* tetragonal AlAuPd$_2$ (P4/mmm): HSE06 DOS within ~0.2 eV of E$_F$ 0.242 states/eV per atom, avg. Fermi velocity v$_F$ 10.59 10⁵ m/s
* trigonal BiCu$_4$Au$_5$ (P3m1): r2SCAN+SOC calculated band-gap energy 0.00 eV
* kesterite Cu2ZnSiS4 (I-4), on the lattice of Cu2ZnGeS4: HSE06 K$_0$ 67 GPa
* RbLiSe (P4/nmm), -2.4% uniaxial strain along [100]: rev-vdW-DF2 mean atomic volume 26.5 Å3/atom